{"compound": "Fe8CoNi3", "space_group": "C2/m, #12", "method": "SevenNet-l3i5 (machine-learned potential)", "remark": "doubtful: the cell and its end members may not have kept one structure", "energy of mixing from Fe2Co and Fe2Ni in the I4/mmm structure [meV/atom]": 8.996}
{"compound": "Fe4CoNi", "space_group": "P2/m, #10", "method": "MEAM (force field)", "remark": "doubtful: the cell and its end members may not have kept one structure", "energy of mixing from Fe2Co and Fe2Ni in the I4/mmm structure [meV/atom]": -4.867}